First-principles data

gaseous Fe(C2Me2)(CO)3, name: (2-butyne)tricarbonyliron by G0W0@ωB97X-D3(BJ)//ωB97X-D3(BJ) (remark: not checked against measurements) → EB of occupied level 1 (numbered from the HOMO, degenerate levels grouped) 8.4 eV, EB of occupied level 2 (numbered from the HOMO, degenerate levels grouped) 8.5 eV, EB of occupied level 3 (numbered from the HOMO, degenerate levels grouped) 9.5 eV, EB of occupied level 4 (numbered from the HOMO, degenerate levels grouped) 10.0 eV, EB of occupied level 5 (numbered from the HOMO, degenerate levels grouped) 10.4 eV, EB of occupied level 6 (numbered from the HOMO, degenerate levels grouped) 14.6 eV